At the r2SCAN+rVV10 level, the reaction O-H* + SiH4 → O-SiH3* + H2 (first ligand exchange) on amorphous SiO₂ with 4.1 OH/nm² (surface cell area 1.45 nm²) (remark: one patch of a glass that a learned potential made) shows a length of the new Si-O bond in the product of 1.66 Å and a length of the new H-O bond in the product of 0.97 Å.